{"formula": "hexagonal Ga2CuAuO4", "sg": "#187", "case": "under an applied pressure of 8 GPa", "xc": "hybrid DFT (HSE06)", "lattice constant a [Å]": 2.944, "lattice constant c [Å]": 11.75, "density [g/cm³]": 8.734, "mean distance to the nearest neighbour [Å]": 1.927, "shortest distance from O to its first shell of neighbours [Å]": 1.831, "longest distance from O to its first shell of neighbours [Å]": 2.058}
{"formula": "cubic ZnPd7", "sg": "#225", "xc": "hybrid DFT (HSE06)", "formation energy [eV/atom]": -0.2}
{"formula": "Mg6TiO8", "sg": "Fm-3m", "xc": "SevenNet-0 (machine-learned potential)", "lowest optical phonon at the zone centre (negative if imaginary) [cm⁻¹]": 159.3}
{"formula": "orthorhombic NiRhSr", "sg": "#74", "xc": "AM05", "remark": "doubtful: it includes the strain energy of another functional's geometry", "formation energy [eV/atom]": -0.1}